First-principles data

Crystal  Symmetry  System  Method  Mean distance from Zr to its 12 nearest neighbours [Å]  Mean distance from Hf to its 12 nearest neighbours [Å]
HfZrTi2Ge4  P2/m  2 + 2 superlattice  GGA-PBEsol  2.918  2.911